- [Al(C₆H₅O₂)(H₂O)₄]²⁺ dissolved in water, octahedral, singlet, ligand bound by 1 phenolic O and 1 phenolic OH, protonated at coordinated phenolic O; ligand, in any protonation state: catecholate: B3LYP-D4/C-PCM with no outer waters bond length from Al to the ligand's phenolic O 1.806 Å, bond length from Al to the ligand's phenolic OH 1.974 Å, shortest Al–O_w bond distance 1.904 Å, maximum Al–O(water) bond length 1.933 Å